Calculated properties

At the hybrid DFT (HSE06) level, RhMgTlI6 in P312 shows a calculated smallest direct gap of 2.342 eV.